Computed values

Task: estimate the TPSS result for Y₅AuIn₄ (P4/mmm) (remark: doubtful: it includes the strain energy of another functional's geometry).
Answer: ΔHf -0.6 eV/atom

Task: estimate the mBEEF result for La₂Lu₂Ge₂O (I4/mmm) (remark: doubtful: it includes the strain energy of another functional's geometry).
Answer: ΔHf -1.5 eV/atom

Task: estimate the DFT-PBEsol result for YbRu₂O₄ (P2/m).
Answer: ΔHf -1.4 eV/atom

Task: estimate the r2SCAN+rVV10 result for ordered Sn₀.₇₅Si₀.₇₅Ge₀.₅C (P3m1).
Answer: ΔHf 0.5 eV/atom

Q: What does r2SCAN+D3(BJ) give for ordered Hf₀.₂Ti₀.₈Se₂ (P3̄m1)?
A: The ΔHf is -1.3 eV/atom.

Q: What does DFT (LDA) give for ScInO₃ (Pmn2₁) (remark: doubtful: it includes the strain energy of another functional's geometry)?
A: The ΔHf is -2.7 eV/atom.

Q: What does BEEF-vdW give for FeAuSb₄ (P2/m)?
A: The ΔHf is 0.0 eV/atom.

Q: What does DFT-HSE06 give for Hf3Si4C7 (R3m) (remark: doubtful: it includes the strain energy of another functional's geometry)?
A: The ΔHf is -0.1 eV/atom.

Task: estimate the optPBE-vdW result for BaIn₆Pb₂ (P4/mmm).
Answer: ΔHf -0.1 eV/atom

Q: What does LAK give for gallium antimonate (C2/m) (remark: doubtful: it includes the strain energy of another functional's geometry)?
A: The ΔHf is -1.8 eV/atom.

Q: What does DFT-PBEsol give for La₅Zn₂Sn (I4/mcm)?
A: The ΔHf is -0.4 eV/atom.

Q: What does r2SCAN+D3(BJ) give for NbSn₂S₆ (R3̄)?
A: The ΔHf is -0.8 eV/atom.

Q: What does DFT-r2SCAN give for Ti₃S₅ (C2/c)?
A: The ΔHf is -1.5 eV/atom.

Q: What does DFT (LDA) give for C6H9N3S2 (P21) (remark: doubtful: it includes the strain energy of another functional's geometry)?
A: The ΔHf is -0.2 eV/atom.

Q: What does SevenNet-l3i5 (machine-learned potential) give for Cs2GeF6 (Fm-3m)?
A: The ΔHf is -2.8 eV/atom.

Task: estimate the MACE-MPA-0 (machine-learned potential) result for Ga₂AlN₃ (Cm) (Cm ordering, 39% unlike pairs).
Answer: ΔHf -0.8 eV/atom

Task: estimate the DFT (LDA) result for CuCo₃Al₂ (P4/mmm).
Answer: ΔHf -0.3 eV/atom

Task: estimate the GAM result for Sc4PbTe3 (Pm-3m).
Answer: ΔHf -0.4 eV/atom

Q: What does DFT-PBEsol give for In₄BP₂As₃ (R3m)?
A: The ΔHf is 0.0 eV/atom.

Q: What does DFT-r2SCAN give for LaYFe₂CSi₂ (Cm)?
A: The ΔHf is -0.5 eV/atom.

Task: estimate the RPA@r2SCAN result for Nb2Rh3 (I4/mmm) (remark: doubtful: it includes the strain energy of another functional's geometry).
Answer: ΔHf -0.4 eV/atom

Q: What does HSE06+D3(BJ) give for C2N2Se4 (P21/c) (remark: doubtful: it includes the strain energy of another functional's geometry)?
A: The ΔHf is 0.5 eV/atom.

Task: estimate the PET-OMAD-S (machine-learned potential) result for B₇N₂P₃As₂ (R3m).
Answer: ΔHf -0.1 eV/atom

Task: estimate the DFT-r2SCAN result for Co8Mn3FeGa4 (Pm-3m).
Answer: ΔHf -0.2 eV/atom